Simulation summary

We ran r2SCAN on a (101)-oriented surface of LaRu2P2 (lanthanum ruthenium phosphide) (I4/mmm) (11.3 Å thick layer) and found that its WF is 4.67 eV.
We ran HSE06@PBE on Al1 As1 Ga1 In1 Sb2 (C2) and found that its calculated band gap Eg is 0.84 eV.
When Fe2Co3NiO8 (R-3m) is calculated with RPBE (remark: doubtful: it includes the strain energy of another functional's geometry), the enthalpy of mixing ΔH_mix from the Fd-3m end members FeNi2O4 and FeCo2O4 is -60.59 meV atom⁻¹.
We ran LDA on a (10-10)-oriented surface of Al2S3 (aluminum sulfide) (R-3c) (3.5 Å thick layer) and found that its ionisation energy is 6.20 eV.
When a sheet of Fe3NiS4 is calculated with r2SCAN (remark: doubtful: it includes the strain energy of another functional's geometry), the E_mix (reference: FeS and NiS sheets of the same type) is -27.72 meV atom⁻¹.
We ran PBE on Mg5Ge (magnesium germanide) (R32) and found that its heat of formation is -0.02 eV/atom.
We ran HSE06@PBE on the (100) surface of Ga4AlP5 (Imm2) (5.8 Å film) and found that its ionisation energy is 5.93 eV.
We ran PBE on an α-Ta2C(10-10) slab (P-3m1) (8.1 Å thick layer) and found that its WF is 3.71 eV.
We ran vdW-DF2 on a Zr_Hf center in C1 Hf1 N2 Ti2 (P3m1) (1 of 4 replaced) (remark: doubtful: it includes the strain energy of another functional's geometry) and found that its substitutional energy is 0.10 eV.
We ran PBE on a V_N^{0} center in GaAlN2 (gallium aluminum nitride) (C222) (32-atom supercell under -0.5% (110) biaxial strain ({100} of the parent cubic lattice)) and found that its total spin moment ms of the cell is 0.925 μ_B and its maximum atom-resolved spin moment is 0.113 μ_B.
We ran WC on a bcc Fe(001) slab (5.6 Å thick layer) and found that its calculated band gap Eg is 0.00 eV. Experiment gives bulk Fe (Im-3m) a band gap of 0 eV (a metal, no gap).
When a sheet of BiSbTe3 is calculated with r2SCAN, the ionisation energy is 5.25 eV.
We ran PBE on C2 Hf5 N3 (R-3m) and found that its single-crystal elastic constant C33 is 472.9 GPa, its single-crystal elastic constant C44 is 197.0 GPa, its Hill-averaged Poisson ratio is 0.208, its aggregate compressional wave velocity VP is 6.169 km s⁻¹, its transverse sound velocity vt of the polycrystalline aggregate is 3.745 km s⁻¹ and its ΘD (elastic) is 537.6 K.
When a (110) film of NaLaO2 (about 8 Å thick, with Lu for the outermost La) is calculated with PBE, the EA is 2.30 eV.
We ran PW91 on Ti substituting for Al in GaAlAsSb (Pmm2) (under -3% of biaxial strain in the (001) plane ({001} on the underlying tetragonal axes), 12.5% Ti) and found that its calculated energy gap between occupied and unoccupied states is 0.000 eV.
We ran r2SCAN on C5 Mo2 Si3 (Imm2) and found that its electronic density of states near the Fermi level (within about 0.4 eV) is 0.301 states/eV per atom.
When Hf2 O8 Si1 Ti1 (I-4m2) is calculated with PBEsol, the volume is 11.5 Å³ per atom.
We ran PBE+D4 on AlGaO3 (R3c) (remark: doubtful: it includes the strain energy of another functional's geometry) and found that its heat of formation is -2.53 eV/atom.
We ran PBE on a (100)-oriented surface of TiMo5 intermetallic (P2/m) (8.2 Å thick layer) (remark: doubtful: it includes the strain energy of another functional's geometry) and found that its surface energy σ is 3.36 J/m².
We ran PET-OMat-S (machine-learned potential) on cubic Na3SbSe4 and found that its aggregate compressional wave velocity VP is 2.335 km s⁻¹, its transverse sound velocity vt of the polycrystalline aggregate is 0.849 km s⁻¹ and its ΘD (elastic) is 95.65 K.
We ran PBE0@PBE on a beta-Si3N4(0001) slab (7.3 Å thick layer) and found that its EA is 2.98 eV. When Si3N4 (amorphous) is measured, the electron affinity is 2 eV.
When zinc-blende GaP (F-43m) is calculated with PBE, the aggregate compressional wave velocity VP is 6.053 km s⁻¹, the transverse sound velocity vt of the polycrystalline aggregate is 3.601 km s⁻¹ and the ΘD (elastic) is 431.4 K. Measurements on it find a longitudinal speed of sound of 6.32 km/s (298 K), a transverse speed of sound of 3.75 km/s and a Debye temperature of 460 K (zincblende, 300 K).
When the (110) surface of CsRbSnBr6 (F-43m) (3.9 Å film) is calculated with PBE+D3(BJ) (remark: doubtful: it includes the strain energy of another functional's geometry), the surface energy σ is 0.21 J/m².
We ran WC on the (001) surface of ScAlN2 (I41/amd) (6.3 Å film) and found that its calculated band gap Eg is 1.47 eV.